{"compound": "a-In-Zn-O (cation ratio In:Zn = 1:5)", "system": "mean spectrum of 8 random O atoms, defect-free, quenched sample 1, 1 eV broadening, energy scale calibrated to ZnO's measured peak", "method": "r²SCAN with a full core hole", "remark": "not checked against measurements; a learned potential made the glass", "O K-edge peak absorption cross section (single peak) [Mb]": 0.96}
{"compound": "the gas-phase oxidative addition Mo(EtCp)2 + SiH4 → MoH(EtCp)2(SiH3)", "method": "ωB97M-V//ωB97X-D3(BJ)", "remark": "this method missed its lab check on transition metals' reaction enthalpies", "molar reaction enthalpy Δ_rH at T = 298 K [kJ/mol]": -137.8, "ΔG_rxn (100 °C, 1 bar) [kJ/mol]": -71.6, "ΔG_rxn (200 °C, 1 bar) [kJ/mol]": -54.1, "ΔG_rxn (300 °C, 1 bar) [kJ/mol]": -36.8, "ΔG_rxn (400 °C, 1 bar) [kJ/mol]": -19.6}
{"compound": "single Sc atom on S-deficient freestanding monolayer 1T-ZrS2, with a closest pair of S atoms removed from the top and bottom surfaces", "method": "RPBE on r²SCAN+rVV10 geometries", "remark": "the same calculation in r2SCAN+rVV10 missed its lab check; may not be converged; includes a lasting relaxation of the sheet; the empty opening is metastable; the highest hop lies on one face, not in the crossing", "transition-state energy relative to the isolated atom, for passage through the sheet [eV]": -3.25, "energy at the through-sheet saddle point with respect to an adatom on the defect-free sheet [eV]": 1.16}
{"compound": "SnF4(001)", "system": "reaction Sn* + F* + SiBr4(g) → SnBr* + SiFBr3(g) at a top Sn atom (originally bonded to 6 F), 1.65 nm² cell", "method": "rev-vdW-DF2//r²SCAN+rVV10", "remark": "not checked against measurements", "energy change on ligand uptake [eV]": -1.01}
{"compound": "Si interface diffusion at the Cu(111) ∥ Ru(0001) CSL interface", "system": "matched at 13:12 surface cells, rotated by 16.1°, Ru strained by -2.7% and -2.7%", "method": "r²SCAN", "remark": "this method missed its lab check; an idealized interface", "energy barrier for migration along [-101] of the pair formed by Si on a Cu site and a Cu vacancy [eV]": 0.78, "energy barrier for migration along [1-21] of the pair formed by Si on a Cu site and a Cu vacancy [eV]": 0.78, "E_m of the Si interstitial/interstitialcy along [-101] [eV]": 0.92, "E_m of the Si interstitial/interstitialcy along [1-21] [eV]": 0.92}
{"compound": "hydroxylated α-Al2O3(0001) with a bridging OH density of 15.3 nm⁻²", "system": "band of the O-H stretch of hydrogen-bonded OH bonded to two Al (2 modes per cell) at the reacting site before the step O-H* + HfBr4 → O-HfBr3* + HBr, 1.4 nm² cell", "method": "GGA-PBEsol", "remark": "not checked against measurements", "IR intensity per cell with the field normal to the surface [km/mol]": 0.4}
{"compound": "2H-MoS2", "system": "Se-Se pair (Se_S–Se_S), 2H polytype, at the measured lattice, charge 0, atom: Mo with 4 S at 2.40 Å and 2 Se at 2.51 Å, 2.5 Å from the defect", "method": "r²SCAN", "ground-state Bader charge of Mo [e]": 1.15, "change in Mo Bader charge relative to the perfect crystal [e]": -0.09}
{"compound": "initially clean Al(100) after adsorption of 18.9 N atoms per nm²", "system": "reaction N(g) → N(surface), 1.27 nm² cell", "method": "RPBE//r²SCAN+rVV10", "remark": "r2SCAN+rVV10 missed its lab check; a rebuilt layer, which a real surface needn't reach", "average reaction energy from zero to this coverage [eV]": -6.76}
{"compound": "a-In-Ga-O (cation ratio In:Ga = 1:1)", "system": "O atom (bonded to 2 In and 1 Ga; 3.20 Å from the defect) at an O vacancy (charge +2; the missing O was bonded to 3 In and 1 Ga; nearest metals In at 2.3 Å, Ga at 2.4 Å, In at 2.6 Å, In at 2.8 Å and In at 3.8 Å)", "method": "r²SCAN", "remark": "such values missed their lab check; a learned potential made the glass", "¹⁷O NMR quadrupolar coupling parameter C_Q [MHz]": 4.71, "quadrupolar asymmetry": 0.66}
{"compound": "a shorted capacitor of wurtzite Al0.86Sc0.14N (0001) between N-ended NbN(111) electrodes", "system": "8 cation planes thick, ordered alloy with zigzag chains of the rarer cation, rock-salt NbN strained to fit the film, single domain", "method": "r²SCAN+rVV10", "remark": "this method missed its lab check; an electrode reconstructed; an interface reacted; includes any change in the interface's bonding", "n-type Schottky barrier for P away from the electrode relative to P toward it [eV]": 0.58, "λ_eff of the electrode/film interface [Å]": 0.022}
{"compound": "hydroxylated (-111) face of monoclinic-phase ZrO2 bearing 4.5 bridging OH groups per square nanometer", "system": "surface O atom (bonded to 3 Zr, and to Si of the adsorbate; 0.7 Å below the adsorbate-free surface's top heavy atom) beside intact adsorbed SiCl4, coverage 0.75 per nm²", "method": "PBEsol ΔSCF on r²SCAN+rVV10 geometries", "remark": "its lab check passed, but had no case like this; partly dissociated, with a bond stretched by over 18%; a bond of the surface opens", "O 1s core-level binding energy (CLBE, from the surface's pre-adsorption vacuum level, aligned to one measured peak) [eV]": 535.59, "binding energy offset of the oxygen 1s photoemission peak from the substrate's own peak [eV]": 0.76}
{"compound": "bixbyite In2O3", "space_group": "Ia-3", "system": "Al on In's site next to N on O's site, charge 0, C1 symmetry, local vibrational mode: the 3rd highest of 3, in a phonon gap", "method": "r²SCAN", "remark": "its lab check passed, but had no case like this", "harmonic ¹⁴N → ¹⁵N isotope shift for the defect N atom [cm^-1]": -0.4, "Δω_harm (¹⁶O → ¹⁸O at an O site 2.01 Å from the defect Al) [cm^-1]": -4.1}
{"compound": "hydroxylated monoclinic HfO2(-111), with 2.3 terminal OH and 2.3 bridging OH per nm²", "system": "surface O atom (bonded to H and Hf, and to Ga of the adsorbate; donating an H bond to O; level with the adsorbate-free surface's top heavy atom) beside intact adsorbed GaCl3, coverage 0.76 per nm²", "method": "HSE06 ΔSCF on r²SCAN+rVV10 geometries", "remark": "its lab check passed, but had no case like this", "O 1s core-level binding energy (CLBE, from the surface's pre-adsorption vacuum level, aligned to one measured peak) [eV]": 537.10, "binding energy offset of the oxygen 1s photoemission peak from the substrate's own peak [eV]": 1.91}
{"compound": "reaction SiH3CH3* → CH3* + SiH3* on Si-terminated Mo3Si(110) precovered with 7.4 CH3 per nm²", "system": "1.35 nm² cell", "method": "rev-vdW-DF2", "remark": "not checked against measurements; the layer rearranges into a higher form than its reference, and a lower one may exist; the layer rearranges into a lower form than its reference; the layer has a lower arrangement that the search missed", "ΔE_r (each adsorbed species calculated separately) [eV]": 0.57}
{"compound": "a-Ga-Zn-O (cation ratio Ga:Zn = 1:5)", "system": "O atom (bonded to 4 Zn; 3.28 Å from the defect) at an O vacancy holding one H (charge +1; as H on metal; the missing O was bonded to 1 Ga and 2 Zn; nearest metals Ga at 1.8 Å, Zn at 1.9 Å, Zn at 2.4 Å, Zn at 3.3 Å and Zn at 3.6 Å)", "method": "LAK on r²SCAN geometries", "remark": "such values missed their lab check; a learned potential made the glass", "¹⁷O NMR quadrupolar coupling parameter C_Q [MHz]": 2.58}
{"compound": "a Si vacancy near the interface of SiO2 on 4H-SiC(1-100)", "system": "3.8 Å into the 4H-SiC from interface 2, at a site bonded to 4 C", "method": "HSE", "remark": "one site in one model; shallow levels aren't counted; the defect moves or rebonds away from this site", "most stable defect charge state at the valence-band edge of 4H-SiC [e]": 2, "equilibrium charge state at E_F = E_C in 4H-SiC [e]": -3}